| crystal | symmetry | case | theory | remark | result |
|---|---|---|---|---|---|
| HgMg2SeTe2 | Cm, #8 | on the lattice of Cd2HgSeTe2 | HSE12s | - | calculated minimum vertical band gap 1.778 eV |
| RuSi2Zr2 | Immm, #71 | +0.5% uniaxial strain along [001] | PET-OMat-S (machine-learned potential) | without LO-TO splitting | highest optical phonon frequency at Γ 423 cm⁻¹ |
| MoZr7 | P4/mmm, #123 | - | GGA-PBEsol | - | lowest optical phonon frequency at Γ (imaginary shown as negative) 18.52 cm⁻¹ |
| Sc5Co4Ni | P4/mmm | - | r²SCAN | - | lattice parameter along the a axis 3.151 angstrom; cell parameter along the c axis 15.62 angstrom; crystal density 5.558 g/cm3; mean distance to the closest neighbouring atom 2.706 angstrom |
| Cd7ZnSe8 | P3m1 | - | PET-MAD-S 1.6 (machine-learned potential) | - | mean atomic volume 28.1 Å3/atom |
| AsBi3Sn2Zn2 | C2, #5 | - | HISS | - | mean atomic volume 31.5 Å3/atom |
| Au2Nb | I4/mmm, #139 | - | HSEsol | - | calculated band gap E_g 0.00 eV |
| Sr2PdGa3 | Pmm2 | - | mBEEF | - | density of states N(E) averaged over approximately E_F ± 0.2 eV 0.570 states/eV per atom |
| O4SiTi | P63mc, #186 | - | GAM | - | mean atomic volume 20.6 Å3/atom |
| BaCaGa | I4mm, #107 | - | rMS-RPBEl | - | density of states N(E) averaged over approximately E_F ± 0.2 eV 0.804 states/eV per atom; average electron speed at the Fermi level 3.766 10⁵ m/s |
| Pb3SeSn2Te4 | I4mm, #107 | - | r²SCAN+SOC | - | mean atomic volume 33.2 Å3/atom |
| AuIr2La2 | Immm, #71 | - | rev-vdW-DF2 | doubtful: it includes the strain energy of another functional's geometry | ΔH_f -0.71 eV/atom |